Computed values

HfNb<sub>3</sub>S<sub>8</sub> (C2/m) | rev-vdW-DF2 (remark: doubtful: it includes the strain energy of another functional's geometry) | configurational energy (P-3m1 ordering taken as zero) 0.454 meV/atom
Mo<sub>3</sub>CrN<sub>4</sub> (P-3m1), P3m1-type order, 12% pairs of dissimilar atoms | r2SCAN (remark: doubtful: it includes the strain energy of another functional's geometry) | configurational energy (P-3m1 ordering taken as zero) -0.012 meV/atom
ZrTaAlC (P-6m2) | PBE (remark: doubtful) | configurational energy (P-3m1 ordering taken as zero) -34.61 meV/atom
Zr<sub>2</sub>CN (P3m1) | r²SCAN+rVV10 (remark: doubtful: it includes the strain energy of another functional's geometry) | configurational energy (P-3m1 ordering taken as zero) -18.97 meV/atom